Simulation summary

RPBE//rev-vdW-DF2 predicts that the reaction MoOI4* → MoOI3* + I* on Si-terminated Mo3Si(110) has a forward activation barrier from the adsorbed reactant of 0.13 eV and an ETS − E(gas-phase reactant) of -2.08 eV.
RPBE//rev-vdW-DF2 predicts that the reaction Ru(dmbd)(CO)3* → Ru(CO)3* + dmbd* on Ru(0001) precovered with 10.1 H per nm² (1.59 nm² cell, dmbd: 2,3-dimethylbutadiene) (remark: the search may have missed a lower arrangement of the layer; a lower path may have been missed; only an estimate, as no saddle converged) has a forward activation barrier from the adsorbed reactant of 0.35 eV and an ETS − E(gas-phase reactant) of 0.07 eV.
r2SCAN+rVV10//rev-vdW-DF2 gives the reaction Ti(N(CH3)2)Cl* → Ti(N(CH3)2)* + Cl* on Si-terminated C54-TiSi2(111) (remark: the same calculation in rev-vdW-DF2 missed its lab check) a forward activation barrier from the adsorbed reactant of 0.89 eV.
rev-vdW-DF2 gives the reaction Ta(NH2)Br* → Ta(HBr)(NH)* on N-terminated ε-TaN(10-11) (remark: this method missed its lab check; only an estimate, as no saddle converged) a forward activation barrier from the adsorbed reactant of 2.67 eV.